3C-silicon carbide, H_C, charge +1, H relaxed off the site, like an interstitial beside a vacancy by DFT (PBEsol) (remark: from a small supercell, whose images affect the defect strongly) -> on-site force constant of H along the softest direction 2.4 eV/Å², on-site force constant of H along the intermediate principal axis 2.9 eV/Å², largest eigenvalue of the on-site force-constant matrix of H 8.1 eV/Å²
carbon (C) (space group Fd-3m, no. 227), H_i, neutral, 1 unpaired electron by DFT (r2SCAN) -> on-site force constant of H along the softest direction 4.1 eV/Å², on-site force constant of H along the intermediate principal axis 4.1 eV/Å², largest eigenvalue of the on-site force-constant matrix of H 25.2 eV/Å²
sapphire (aluminum oxide), H_i, charge -1 by DFT (r2SCAN) -> on-site force constant of H along the softest direction 6.9 eV/Å², on-site force constant of H along the intermediate principal axis 6.9 eV/Å², largest eigenvalue of the on-site force-constant matrix of H 17.6 eV/Å²
zinc-blende aluminium phosphide, H_i, charge +1 by DFT (PBEsol) (remark: rough, as an atom is too loosely held to be harmonic; rough, as it relaxed to another structure than r2SCAN's; that move may be an artifact of one k-point) -> on-site force constant of H along the softest direction 0.4 eV/Å², on-site force constant of H along the intermediate principal axis 1.1 eV/Å², largest eigenvalue of the on-site force-constant matrix of H 17.7 eV/Å²
cubic boron nitride, H_i, charge +1 by DFT (PBEsol) (remark: from a small supercell, whose images affect the defect strongly; rough, as an atom is too loosely held to be harmonic) -> on-site force constant of H along the softest direction 1.8 eV/Å², on-site force constant of H along the intermediate principal axis 8.2 eV/Å², largest eigenvalue of the on-site force-constant matrix of H 33.2 eV/Å²
m-hafnia, H_i, charge +1 by hybrid DFT (HSE06) -> on-site force constant of H along the softest direction 2.2 eV/Å², on-site force constant of H along the intermediate principal axis 3.3 eV/Å², largest eigenvalue of the on-site force-constant matrix of H 44.3 eV/Å²
corundum-type gallium(III) oxide, H_i, charge +1 by hybrid DFT (HSE06) -> on-site force constant of H along the softest direction 2.8 eV/Å², on-site force constant of H along the intermediate principal axis 5.9 eV/Å², largest eigenvalue of the on-site force-constant matrix of H 38.4 eV/Å²
zinc-blende gallium(III) phosphide (space group F-43m, no. 216), H_P, charge +2, H relaxed off the site by DFT (r2SCAN) (remark: rough, as an atom is too loosely held to be harmonic) -> on-site force constant of H along the softest direction 1.1 eV/Å², on-site force constant of H along the intermediate principal axis 1.1 eV/Å², largest eigenvalue of the on-site force-constant matrix of H 8.7 eV/Å²